Calculated properties

Q: What does PBE0-D3(BJ) give for gaseous PMe2?
A: The molecular dipole is 1.52 D, the E$_{HOMO}$ is -5.94 eV, the calculated E$_{LUMO}$ − E$_{HOMO}$ is 3.81 eV, the ZPE is 193.1 kJ/mol, the standard molar entropy S°_m(298 K) is 293 J/(mol K) and the harmonic frequency of the mode with the highest IR intensity is 967 1/cm.

Q: What does DFT (r2SCAN) give for Cl substituting for Al at the (211) twin boundary in θ-CuAl2 (number of solute atoms per unit GB area = 1.36 nm⁻²) (remark: not checked against measurements; may include another fault beside the boundary)?
A: The segregation energy at the most favourable site relative to the corresponding bulk CuAl$_2$ site, negative if bound is -0.69 eV.

Q: What does rev-vdW-DF2 on r2SCAN+rVV10 geometries give for the reaction Si-F + HCl → Si-Cl + HF of one molecule with one Si-F bond in fluorosilicate glass (SiOF) with 7% F (modelled as Si36F8O68) (at one 1.58 Å bond picked as typical, with the attacked Si bonded to F at 1.58, O at 1.60, O at 1.60 and O at 1.63 Å, and the leaving F to 1 Si) (remark: not checked against measurements; the glass is a bond-switching model)?
A: The energy of the pre-reaction complex relative to the gas-phase molecule and the bare glass is -0.19 eV.

Task: estimate the CCSD(T)//ωB97X-D3(BJ) result for the gas-phase dissociative ionization e⁻ + dmp → (CH3)2NCH2CH2⁺ (rearranged) + CH2 + 2 e⁻ (parent molecule: 3-dimethylaminopropyl radical) (remark: not checked against measurements).
Answer: E$_{th}$ (thermochemical, 0 K) 8.86 eV

Task: estimate the r2SCAN+rVV10 on rescaled r2SCAN geometries result for the V_Ru–B complex in ruthenium monosilicide (Pm$\bar{3}$m) (remark: not checked against measurements).
Answer: log10 of the vacancy concentration per host atom required to trap 50% of the B at 100 °C -11.1, log10 of the vacancy concentration per host atom required to trap 50% of the B at 400 °C -6.7 and log10 of the vacancy concentration per host atom required to trap 50% of the B at 800 °C -4.7

Task: estimate the r2SCAN-D4//ωB97X-D3(BJ) result for gaseous GeMe(vinyl) (name: methyl(vinyl)germanium) (remark: not checked against measurements).
Answer: first vertical ionization energy 8.14 eV, IP_ad 7.69 eV, vertical electron affinity 0.80 eV, EA (adiabatic) 0.97 eV and VDE (anion) 1.04 eV

Task: estimate the DFT (r2SCAN) result for an H atom (neighbours Zn at 1.65 Å (which has 3 O), Zn at 1.95 Å (5 O); nearest O at 2.69 and 2.78 Å) at an O vacancy holding one H (charge 0; as H on metal; the missing O was bonded to 1 In, 1 Ga and 1 Zn; nearest metals Ga at 2.0 Å, In at 2.0 Å, Zn at 2.1 Å, Zn at 2.8 Å and Ga at 3.0 Å) in a-InGaZnO$_4$ model prepared by cooling at 3 K/ps (remark: not checked against measurements; a learned potential made the glass; it may ionize in a larger cell; this form is never the stable one in HSE06).
Answer: isotropic ¹H HFCC 150 MHz, ¹H HFCC (smallest-magnitude principal component) 147 MHz, ¹H hyperfine interaction along the principal axis of second-strongest coupling 148 MHz and ¹H hyperfine coupling tensor principal component (largest in magnitude) 155 MHz

Task: estimate the ωB97X-D3(BJ) result for gaseous Nb(NtBu)F (name: (tert-butylimido)fluoroniobium).
Answer: charge on the Nb atom from Hirshfeld population analysis (HPA) 0.59 e, Hirshfeld charge of the tert-butylimido group -0.27 e, charge on the F atom from Hirshfeld population analysis (HPA) -0.32 e, Hirshfeld spin population on the Nb atom 1.98, tert-butylimido Hirshfeld spin population -0.02 and Hirshfeld spin population on the F atom 0.04

Q: What does r2SCAN molecular dynamics give for one impact of a neutral 5 eV H atom on fluorinated ($\bar{1}$11)-oriented surface of monoclinic-phase HfO$_2$ with fluorine at 18.3 atoms per square nanometre (incident along the normal, aimed at a point 0.1 Å from the highest Hf atom, on a line that passes 0.54 Å from F 1.8 Å above the top and 0.10 Å from Hf at the top, slab at 0 K) (remark: not checked against measurements; one trajectory, not a mean)?
A: The exit angle of the scattered H from the surface normal is 50 ° and the H scattering angle on reflection (0 = undeflected) is 130 °.

Task: estimate the r2SCAN+rVV10 result for rhombohedrally stacked 3L-GaS in the AbbA BccB CaaC configuration (registry given bottom first, anions in caps).
Answer: out-of-plane distance between the interfacial atomic planes of layers 1 and 2 from the bottom 3.190 Å and out-of-plane distance between the interfacial atomic planes of layers 2 and 3 from the bottom 3.190 Å

Q: What does ωB97M-V//ωB97X-D3(BJ) give for the bimolecular gas-phase exchange SiCl$_4$ + Al(C$_2$H$_5$)$_3$ → SiCl$_3$CH$_2$CH$_3$ + Al(C$_2$H$_5$)$_2$Cl (remark: not checked against measurements)?
A: The activation enthalpy ΔH‡ at 298 K for the singlet pathway from isolated reactants is 69.6 kJ/mol.

Q: What does a collision-limit estimate on PBE0-D3(BJ) with Lindemann falloff give for the gas-phase reaction MoOCl4 → MoOCl3 + Cl (remark: not checked against measurements)?
A: The log10(k$_{max}$ / s⁻¹) at 300 °C in 100 Pa N$_2$, with k$_{max}$ an upper bound on the rate constant is -2.3.

Task: estimate the TASK on r2SCAN geometries result for In$_2$O$_3$ in the Ia-3 structure with 1.56% substitution of In by Sn (4.8×10²⁰ cm⁻³) (r2SCAN cell dimensions of the dopant-free crystal, periodic neutral dopants on 6-coordinate sites with O ligands, local point group -3, spin-orbit effects excluded) (remark: the same calculation in HSE06 missed its lab check; another form is close in energy, and other methods may prefer it).
Answer: Moss–Burstein shift from rigid-band filling of the pure host to the same electron concentration 0.768 eV, optical effective mass of the undoped host in the rigid-band approximation at the same electron concentration 0.345 m_e and unscreened ħω_p (undoped host, rigid bands, same electron concentration) 1.38 eV

Task: estimate the r2SCAN+rVV10 result for a top La atom (originally bonded to 9 F) carrying 2 HCOO (the surface has 2 F fewer) on LaF$_3$ (0001) surface (1.33 nm² supercell).
Answer: La Bader charge 2.39 e, Q$_{Bader}$(ligands, total) -1.55 e, outward displacement Δz of the lanthanum atom 0.09 Å, shortest lanthanum–surface bond length 2.42 Å and number of bonds anchoring the lanthanum atom to the surface that remain 8

Q: What does DFT (r2SCAN) give for a Ga atom (neighbours O at 1.83, 1.83, 1.84, 1.96 and 2.25 Å; nearest metal In at 2.95 Å; 3.95 Å from the defect) at interstitial H (charge 0; as H on metal; nearest metals In at 1.9 Å, Ga at 2.3 Å, In at 2.5 Å, Ga at 2.9 Å and In at 3.1 Å) in indium gallium oxide (amorphous, 1 In per 1 Ga) (remark: a learned potential made the glass; the structure isn't a minimum in HSE06; this method's Ga and In couplings were 30 to 70% too small in two measured radicals; the isotropic part lacks core polarization; this form is never the stable one in HSE06)?
A: The isotropic ⁶⁹Ga hyperfine interaction A$_{iso}$ is -29.5 MHz, the ⁶⁹Ga principal hyperfine coupling (smallest in magnitude) is -24.3 MHz, the ⁶⁹Ga hyperfine principal value (intermediate in magnitude) is -31.5 MHz and the ⁶⁹Ga hyperfine principal value (largest in magnitude) is -32.6 MHz.

Q: What does RPBE//rev-vdW-DF2 give for CH$_3$C* on Al/Sc-terminated Al$_3$Sc(111) (supercell area of 1.16 nm²) (remark: not checked against measurements; the surface itself rearranges)?
A: The E$_f$ per adsorbate at 5.2 nm⁻² (average, referenced to CH$_4$(g) and H$_2$(g)) is 2.70 eV, the E$_f$ per adsorbate at 6.0 nm⁻² (average, referenced to CH$_4$(g) and H$_2$(g)) is 2.71 eV, the E$_f$ per adsorbate at 8.6 nm⁻² (average, referenced to CH$_4$(g) and H$_2$(g)) is 3.03 eV and the E$_f$ per adsorbate at 9.5 nm⁻² (average, referenced to CH$_4$(g) and H$_2$(g)) is 3.13 eV.